{"formula": "Ni3 Sc2 Si1", "sg": "P6₃/mmc", "case": "(101̄0) face, 4.3 Å slab", "xc": "PBEsol", "work function [eV]": 3.6}
{"formula": "Mn1 Pt3", "sg": "P6₃/mmc", "case": "(0001) face, 4.5 Å slab", "xc": "PBEsol", "work function [eV]": 5.3}
{"formula": "Cu3 Ga2 Sc1", "sg": "P6₃/mmc", "case": "(101̄0) face, 3.6 Å slab", "xc": "HSE06", "work function [eV]": 4.0}
{"formula": "In1 La1 Mg1 Sr1", "sg": "F4̄3m", "case": "(1 1 0) face, 8.4 Å slab", "xc": "PBEsol", "work function [eV]": 3.3}
{"formula": "La5ScZn4", "case": "(110) film, about 8 Å thick, with Cd for the outermost Zn", "xc": "HSE06", "work function [eV]": 3.4}
{"formula": "Ca1 Mg1 Y1 Zn1", "case": "film with its surfaces parallel to the (110) planes, thickness ≈ 10 Å, Li substituted for the outermost Ca", "xc": "optB88-vdW", "work function [eV]": 2.8}
{"formula": "S5 Sc5 Se1", "sg": "P1̄", "case": "(0 1 0) face, 5.5 Å slab", "xc": "r2SCAN+SOC", "work function [eV]": 3.4}
{"formula": "In2 Li3", "sg": "R3̄m", "case": "(101̄1) face, 3.9 Å slab", "xc": "AM05", "work function [eV]": 2.3}
{"formula": "Ge1 Ir1 Y2", "sg": "P2₁/m", "case": "(1 0 0) face, 10.7 Å slab", "xc": "HSE06", "work function [eV]": 3.5}
{"formula": "Ge1 Nb1 Ta1", "sg": "Pnma", "case": "(0 0 1) face, 12.7 Å slab", "xc": "HSE03", "work function [eV]": 4.2}
{"formula": "Rh1 Sn1 Y2", "sg": "P2₁/m", "case": "(0 1 0) face, 3.9 Å slab", "xc": "r2SCAN+SOC", "work function [eV]": 3.6}
{"formula": "ordered Hf₀.₅Zr₀.₅N", "sg": "Pmmn", "case": "(1 0 0) face, 14.1 Å slab", "xc": "PBEsol", "work function [eV]": 3.9}
{"formula": "In1 Sn3", "sg": "I4/mmm", "case": "(1 0 0) face, 9.3 Å slab", "xc": "v2-sregTM", "work function [eV]": 4.0}
{"formula": "Au1 Ca1 In1 Mg1", "sg": "Cmc2₁", "case": "(0 1 0) face, 10.4 Å slab", "xc": "r2SCAN", "work function [eV]": 2.8}
{"formula": "N1 Sn1 Ti2", "sg": "R3m", "case": "(112̄0) face, 9.2 Å slab", "xc": "MS-B86bl", "work function [eV]": 3.5}
{"formula": "Rb2NiS2", "case": "(010) film, about 11 Å thick (on the ordered crystal's own axes)", "xc": "SOGGA", "work function [eV]": 3.4}
{"formula": "Al3 Ru1 Sn2 Y3", "sg": "P6̄2m", "case": "(101̄0) face, 18.6 Å slab", "xc": "HSE03", "work function [eV]": 3.3}
{"formula": "Mo1 N1 Ta1", "sg": "P4/nmm", "case": "(1 0 1) face, 11.4 Å slab", "xc": "PBEsol", "work function [eV]": 4.7}
{"formula": "Ga1 La2 Ni2", "sg": "C2/c", "case": "(0 1 0) face, 11.0 Å slab", "xc": "HSE06", "work function [eV]": 3.0}
{"formula": "In1 Ti2", "sg": "Cmcm", "case": "(0 1 0) face, 14.4 Å slab", "xc": "r2SCAN+SOC", "work function [eV]": 4.2}
{"formula": "Pd1 Te4 V1", "case": "Fe atom occupying a vanadium lattice site in a sheet, 1-in-6 replacement", "xc": "HSE06", "remark": "doubtful", "work function [eV]": 4.7}
{"formula": "Mo1 Ta3 W4", "sg": "P4/mmm", "case": "(1 1 0) face, 9.0 Å slab", "xc": "r2SCAN+SOC", "work function [eV]": 4.8}
{"formula": "Ga5 Mn2", "sg": "P4/mbm", "case": "(1 0 0) face, 4.3 Å slab", "xc": "r2SCAN", "remark": "doubtful", "work function [eV]": 4.4}
{"formula": "F1 Mn1 Se1", "sg": "P3m1", "case": "atomically thin sheet, 1L", "xc": "HSE06", "remark": "doubtful", "work function [eV]": 6.0}